DFT results

compound; symmetry; system; method; remark; result
4H-silicon carbide; -; diffusion of interstitial Au, path: the lowest for long-range travel within one plane, charge +1; HSE; "a rival form or path lies close; not checked against measurements"; "migration volume (positive if pressure raises the barrier) 2.7 Å^3; slope of migration energy vs. tensile biaxial strain in the (001) plane -172 meV/%; (∂E_m/∂ε)_min over orientations, uniaxial stress along [100], tension positive -127 meV/%; maximum strain derivative of the migration barrier over orientations, uniaxial stress along [100] (tensile strain positive) 30 meV/%"
Si (silicon); -; diffusion of interstitial Ta, path: the lowest for long-range travel, charge 0; r²SCAN; "a change of spin could lower the barrier; this method missed its lab check"; "migration volume (positive if pressure raises the barrier) 14.2 Å^3; rate of change of the diffusion barrier with equibiaxial tensile strain in the (001) plane, lowest value over orientations -140 meV/%; dE_m/dε for in-plane biaxial strain, (001) plane (ε > 0 in tension, max. over orientations) -91 meV/%; (∂E_m/∂ε)_min over orientations, uniaxial stress along [110], tension positive -94 meV/%; maximum strain derivative of the migration barrier over orientations, uniaxial stress along [110] (tensile strain positive) -6 meV/%"
quartz (silicon dioxide); P3221, trigonal; S–vacancy pair moving on the O sublattice, path: the lowest for long-range travel along one line, charge 0; r²SCAN; "a rival form or path lies close; not checked against measurements"; "migration volume (positive if pressure raises the barrier) -0.4 Å^3; slope of migration energy vs. tensile biaxial strain in the (001) plane 34 meV/%; (∂E_m/∂ε)_min over orientations, uniaxial stress along [100], tension positive -48 meV/%; maximum strain derivative of the migration barrier over orientations, uniaxial stress along [100] (tensile strain positive) 105 meV/%"
zinc blende boron nitride; -; diffusion of interstitial W, path: the lowest for long-range travel, charge +2; HSE; "a rival form or path lies close; not checked against measurements"; "migration volume (positive if pressure raises the barrier) -2.1 Å^3; rate of change of the diffusion barrier with equibiaxial tensile strain in the (001) plane, lowest value over orientations 50 meV/%; dE_m/dε for in-plane biaxial strain, (001) plane (ε > 0 in tension, max. over orientations) 96 meV/%; (∂E_m/∂ε)_min over orientations, uniaxial stress along [110], tension positive -10 meV/%; maximum strain derivative of the migration barrier over orientations, uniaxial stress along [110] (tensile strain positive) 94 meV/%"
ordered Hf0.5Zr0.5O2; Pc, monoclinic; diffusion of interstitial Ti, an ordered alloy, path: the lowest for long-range travel along one line, charge +2; GGA-PBEsol; "depends on the cell's size; a change of spin could lower the barrier; a rival form or path lies close; not checked against measurements"; migration volume (positive if pressure raises the barrier) 2.5 Å^3
GaN (gallium(III) nitride); -; In–vacancy pair moving on the Ga sublattice, path: the lowest for long-range travel within one plane, charge -3; HSE; "a rival form or path lies close; not checked against measurements"; "migration volume (positive if pressure raises the barrier) -2.9 Å^3; slope of migration energy vs. tensile biaxial strain in the (001) plane 68 meV/%; (∂E_m/∂ε)_min over orientations, uniaxial stress along [100], tension positive -37 meV/%; maximum strain derivative of the migration barrier over orientations, uniaxial stress along [100] (tensile strain positive) 131 meV/%"
Al (aluminum); -; Nb–vacancy pair moving on the Al sublattice, path: the lowest for long-range travel; RPBE; the same calculation in PBEsol missed its lab check; "migration volume (positive if pressure raises the barrier) 1.0 Å^3; rate of change of the diffusion barrier with equibiaxial tensile strain in the (111) plane, lowest value over orientations -19 meV/%; dE_m/dε for in-plane biaxial strain, (111) plane (ε > 0 in tension, max. over orientations) 9 meV/%; (∂E_m/∂ε)_min over orientations, uniaxial stress along [100], tension positive -85 meV/%; maximum strain derivative of the migration barrier over orientations, uniaxial stress along [100] (tensile strain positive) 40 meV/%"
monoclinic zirconium oxide; -; diffusion of interstitial Ga, path: the lowest for long-range travel within one plane, charge +3; GGA-PBEsol; "a rival form or path lies close; not checked against measurements"; "migration volume (positive if pressure raises the barrier) 3.7 Å^3; slope of migration energy vs. tensile biaxial strain in the (001) plane -114 meV/%; strain derivative of the migration barrier for uniaxial stress along [100] (tensile strain positive) 44 meV/%"
o-hafnium dioxide; Pca21, orthorhombic; Ti–vacancy pair moving on the Hf sublattice, path: the lowest for long-range travel along one line, charge -4; r²SCAN; "a rival form or path lies close; not checked against measurements"; "migration volume (positive if pressure raises the barrier) -4.0 Å^3; slope of migration energy vs. tensile biaxial strain in the (001) plane 115 meV/%; strain derivative of the migration barrier for uniaxial stress along [100] (tensile strain positive) 14 meV/%"
cubic indium sesquioxide; -; diffusion of interstitial S, path: the lowest for long-range travel, charge +2; HSE; "a rival form or path lies close; not checked against measurements"; "migration volume (positive if pressure raises the barrier) -0.4 Å^3; rate of change of the diffusion barrier with equibiaxial tensile strain in the (001) plane, lowest value over orientations -63 meV/%; dE_m/dε for in-plane biaxial strain, (001) plane (ε > 0 in tension, max. over orientations) 140 meV/%; (∂E_m/∂ε)_min over orientations, uniaxial stress along [110], tension positive -110 meV/%; maximum strain derivative of the migration barrier over orientations, uniaxial stress along [110] (tensile strain positive) 88 meV/%"
Ge (germanium); -; diffusion of interstitial H, path: the lowest for long-range travel, charge -1; GGA-PBEsol; the same calculation in r2SCAN missed its lab check; "migration volume (positive if pressure raises the barrier) 2.4 Å^3; slope of migration energy vs. tensile biaxial strain in the (001) plane -12 meV/%; (∂E_m/∂ε)_min over orientations, uniaxial stress along [110], tension positive -16 meV/%; maximum strain derivative of the migration barrier over orientations, uniaxial stress along [110] (tensile strain positive) 5 meV/%"
C (carbon); Fd-3m, cubic; B–vacancy pair moving on the C sublattice, path: the lowest for long-range travel, charge -2; HSE; "the pair may not be bound; the same calculation in r2SCAN missed its lab check"; "migration volume (positive if pressure raises the barrier) -0.3 Å^3; rate of change of the diffusion barrier with equibiaxial tensile strain in the (001) plane, lowest value over orientations -6 meV/%; dE_m/dε for in-plane biaxial strain, (001) plane (ε > 0 in tension, max. over orientations) 57 meV/%; (∂E_m/∂ε)_min over orientations, uniaxial stress along [110], tension positive -152 meV/%; maximum strain derivative of the migration barrier over orientations, uniaxial stress along [110] (tensile strain positive) 146 meV/%"
rhombohedral lanthanum aluminum oxide; R-3c, rhombohedral; diffusion of interstitial Cl, path: the lowest for long-range travel, charge +1; HSE; "rough, as the host's stress is far from linear; a rival form or path lies close; depends on the cell's size; not checked against measurements"; "migration volume (positive if pressure raises the barrier) -0.5 Å^3; slope of migration energy vs. tensile biaxial strain in the (001) plane 210 meV/%; (∂E_m/∂ε)_min over orientations, uniaxial stress along [100], tension positive -7 meV/%; maximum strain derivative of the migration barrier over orientations, uniaxial stress along [100] (tensile strain positive) 75 meV/%"
W; Im-3m; Ru migration by the vacancy mechanism, path: the lowest for long-range travel, on W's site, paired with a vacancy of W; r²SCAN; the same calculation in PBEsol missed its lab check; "migration volume (positive if pressure raises the barrier) 0.5 Å^3; rate of change of the diffusion barrier with equibiaxial tensile strain in the (110) plane, lowest value over orientations -87 meV/%; dE_m/dε for in-plane biaxial strain, (110) plane (ε > 0 in tension, max. over orientations) 37 meV/%; (∂E_m/∂ε)_min over orientations, uniaxial stress along [100], tension positive -24 meV/%; maximum strain derivative of the migration barrier over orientations, uniaxial stress along [100] (tensile strain positive) 5 meV/%"
Au (gold); -; Ag–vacancy pair moving on the Au sublattice, path: the lowest for long-range travel; GGA-PBEsol; "a rival form or path lies close; this method missed its lab check"; "migration volume (positive if pressure raises the barrier) 2.9 Å^3; rate of change of the diffusion barrier with equibiaxial tensile strain in the (111) plane, lowest value over orientations -31 meV/%; dE_m/dε for in-plane biaxial strain, (111) plane (ε > 0 in tension, max. over orientations) -8 meV/%; (∂E_m/∂ε)_min over orientations, uniaxial stress along [100], tension positive -54 meV/%; maximum strain derivative of the migration barrier over orientations, uniaxial stress along [100] (tensile strain positive) 23 meV/%"
rutile stannic oxide; P42/mnm, tetragonal; diffusion of interstitial F, path: the lowest for long-range travel along one line, charge +1; HSE; "a rival form or path lies close; not checked against measurements"; "migration volume (positive if pressure raises the barrier) 0.7 Å^3; slope of migration energy vs. tensile biaxial strain in the (001) plane -33 meV/%; (∂E_m/∂ε)_min over orientations, uniaxial stress along [100], tension positive -16 meV/%; maximum strain derivative of the migration barrier over orientations, uniaxial stress along [100] (tensile strain positive) 2 meV/%"
InGaZnO4 (IGZO); P2/m, monoclinic; diffusion of interstitial Cr, with its cations ordered, path: the lowest for long-range travel along one line, charge +3; GGA-PBEsol; "depends on the cell's size; a rival form or path lies close; not checked against measurements"; migration volume (positive if pressure raises the barrier) -1.4 Å^3
MgO; Fm-3m; H migration by the interstitial mechanism, path: the lowest for long-range travel, charge +1; GGA-PBEsol; "a rival form or path lies close; not checked against measurements"; "migration volume (positive if pressure raises the barrier) -0.3 Å^3; rate of change of the diffusion barrier with equibiaxial tensile strain in the (001) plane, lowest value over orientations -27 meV/%; dE_m/dε for in-plane biaxial strain, (001) plane (ε > 0 in tension, max. over orientations) 20 meV/%; (∂E_m/∂ε)_min over orientations, uniaxial stress along [110], tension positive -82 meV/%; maximum strain derivative of the migration barrier over orientations, uniaxial stress along [110] (tensile strain positive) 56 meV/%"
AlN (aluminum nitride); -; Sn–vacancy pair moving on the Al sublattice, path: the lowest for long-range travel within one plane, charge -2; HSE; "a rival form or path lies close; not checked against measurements"; "migration volume (positive if pressure raises the barrier) 0.1 Å^3; slope of migration energy vs. tensile biaxial strain in the (001) plane 18 meV/%; (∂E_m/∂ε)_min over orientations, uniaxial stress along [100], tension positive -27 meV/%; maximum strain derivative of the migration barrier over orientations, uniaxial stress along [100] (tensile strain positive) 28 meV/%"
TiN (titanium mononitride); -; Re–vacancy pair moving on the Ti sublattice, path: the lowest for long-range travel; RPBE; "a rival form or path lies close; not checked against measurements"; "migration volume (positive if pressure raises the barrier) 8.2 Å^3; rate of change of the diffusion barrier with equibiaxial tensile strain in the (001) plane, lowest value over orientations -332 meV/%; dE_m/dε for in-plane biaxial strain, (001) plane (ε > 0 in tension, max. over orientations) -143 meV/%; (∂E_m/∂ε)_min over orientations, uniaxial stress along [100], tension positive -135 meV/%; maximum strain derivative of the migration barrier over orientations, uniaxial stress along [100] (tensile strain positive) 19 meV/%"
ZnO (zinc(II) oxide); -; diffusion of interstitial Sn, path: the lowest for long-range travel within one plane, charge +2; HSE; "a rival form or path lies close; not checked against measurements"; "migration volume (positive if pressure raises the barrier) -2.6 Å^3; slope of migration energy vs. tensile biaxial strain in the (001) plane 47 meV/%; (∂E_m/∂ε)_min over orientations, uniaxial stress along [100], tension positive -3 meV/%; maximum strain derivative of the migration barrier over orientations, uniaxial stress along [100] (tensile strain positive) 46 meV/%"
Ir (iridium); -; diffusion of interstitial C, path: the lowest for long-range travel; GGA-PBEsol; this method missed its lab check; "migration volume (positive if pressure raises the barrier) 2.7 Å^3; rate of change of the diffusion barrier with equibiaxial tensile strain in the (111) plane, lowest value over orientations -311 meV/%; dE_m/dε for in-plane biaxial strain, (111) plane (ε > 0 in tension, max. over orientations) -23 meV/%; strain derivative of the migration barrier for uniaxial stress along [100] (tensile strain positive) -28 meV/%"
CuAu-I ordered In0.5Ga0.5As; P-4m2, tetragonal; diffusion of interstitial Be, an ordered alloy, path: the lowest for long-range travel within one plane, charge +2; GGA-PBEsol; "a rival form or path lies close; not checked against measurements"; "migration volume (positive if pressure raises the barrier) -0.1 Å^3; slope of migration energy vs. tensile biaxial strain in the (001) plane -1 meV/%; smallest (signed) strain coefficient of the migration barrier over all orientations, uniaxial tension along tetragonal [100] -12 meV/%; (∂E_m/∂ε)_max over orientations, uniaxial stress along [100] in the tetragonal setting, tension positive 11 meV/%"
hexagonal La2O3; P-3m1; Zr migration by the vacancy mechanism, path: the lowest for long-range travel within one plane, on La's site, paired with a vacancy of La, charge -2; GGA-PBEsol; "a rival form or path lies close; not checked against measurements"; "migration volume (positive if pressure raises the barrier) 9.6 Å^3; slope of migration energy vs. tensile biaxial strain in the (001) plane 3 meV/%; (∂E_m/∂ε)_min over orientations, uniaxial stress along [100], tension positive -27 meV/%; maximum strain derivative of the migration barrier over orientations, uniaxial stress along [100] (tensile strain positive) 14 meV/%"
orthorhombic nickel monosilicide; Pnma, orthorhombic; Zr–vacancy pair moving on the Ni sublattice, path: the lowest for long-range travel along one line; RPBE; "a rival form or path lies close; not checked against measurements"; "migration volume (positive if pressure raises the barrier) 7.2 Å^3; slope of migration energy vs. tensile biaxial strain in the (001) plane -159 meV/%; strain derivative of the migration barrier for uniaxial stress along [100] (tensile strain positive) -131 meV/%"
GaAs (gallium(III) arsenide); -; diffusion of interstitial Si, path: the lowest for long-range travel, charge +2; r²SCAN; this method missed its lab check; "migration volume (positive if pressure raises the barrier) 4.6 Å^3; rate of change of the diffusion barrier with equibiaxial tensile strain in the (001) plane, lowest value over orientations -41 meV/%; dE_m/dε for in-plane biaxial strain, (001) plane (ε > 0 in tension, max. over orientations) 11 meV/%; (∂E_m/∂ε)_min over orientations, uniaxial stress along [110], tension positive -101 meV/%; maximum strain derivative of the migration barrier over orientations, uniaxial stress along [110] (tensile strain positive) 60 meV/%"
rutile germanium oxide; P42/mnm, tetragonal; N–vacancy pair moving on the O sublattice, path: the lowest for long-range travel, charge +1; GGA-PBEsol; "a rival form or path lies close; not checked against measurements"; "migration volume (positive if pressure raises the barrier) 0.0 Å^3; slope of migration energy vs. tensile biaxial strain in the (001) plane 42 meV/%; (∂E_m/∂ε)_min over orientations, uniaxial stress along [100], tension positive -38 meV/%; maximum strain derivative of the migration barrier over orientations, uniaxial stress along [100] (tensile strain positive) 59 meV/%"
alpha-aluminium oxide; R-3c, rhombohedral; diffusion of interstitial S, path: the lowest for long-range travel, charge -2; HSE; "a rival form or path lies close; not checked against measurements"; "migration volume (positive if pressure raises the barrier) -1.8 Å^3; slope of migration energy vs. tensile biaxial strain in the (001) plane 65 meV/%; (∂E_m/∂ε)_min over orientations, uniaxial stress along [100], tension positive -39 meV/%; maximum strain derivative of the migration barrier over orientations, uniaxial stress along [100] (tensile strain positive) 116 meV/%"
InP (indium(III) phosphide); -; diffusion of interstitial Li, path: the lowest for long-range travel, charge +1; GGA-PBEsol; the same calculation in r2SCAN missed its lab check; "migration volume (positive if pressure raises the barrier) 1.4 Å^3; slope of migration energy vs. tensile biaxial strain in the (001) plane -5 meV/%; (∂E_m/∂ε)_min over orientations, uniaxial stress along [110], tension positive -9 meV/%; maximum strain derivative of the migration barrier over orientations, uniaxial stress along [110] (tensile strain positive) 3 meV/%"
Rh; Fm-3m; He migration by the interstitial mechanism, path: the lowest for long-range travel; r²SCAN; the same calculation in PBEsol missed its lab check; "migration volume (positive if pressure raises the barrier) 0.8 Å^3; rate of change of the diffusion barrier with equibiaxial tensile strain in the (111) plane, lowest value over orientations -49 meV/%; dE_m/dε for in-plane biaxial strain, (111) plane (ε > 0 in tension, max. over orientations) 9 meV/%; (∂E_m/∂ε)_min over orientations, uniaxial stress along [100], tension positive -7 meV/%; maximum strain derivative of the migration barrier over orientations, uniaxial stress along [100] (tensile strain positive) -2 meV/%"
fluorite-type cobalt disilicide; -; Al–vacancy pair moving on the Co sublattice, path: the lowest for long-range travel; GGA-PBEsol; "a rival form or path lies close; not checked against measurements"; "migration volume (positive if pressure raises the barrier) 4.3 Å^3; rate of change of the diffusion barrier with equibiaxial tensile strain in the (001) plane, lowest value over orientations -119 meV/%; dE_m/dε for in-plane biaxial strain, (001) plane (ε > 0 in tension, max. over orientations) 29 meV/%; (∂E_m/∂ε)_min over orientations, uniaxial stress along [100], tension positive -56 meV/%; maximum strain derivative of the migration barrier over orientations, uniaxial stress along [100] (tensile strain positive) 35 meV/%"